First-principles data

| formula | case | method | remark | boron-11 quadrupole coupling constant (QCC) [MHz] | site spin magnetisation (Voronoi-cell integration) [electrons] |
|---|---|---|---|---|---|
| h-boron nitride | B$_{N}$-N$_{B}$ complex, at the measured lattice, charge -1, spin 1/2, about C1 symmetry, nucleus: B with 3 N at 1.41 to 1.43 Å, 2.37 Å from the atom with the most spin | r²SCAN on HSE06 geometries | this charge is never the stable one | 3.75 | 0.033 |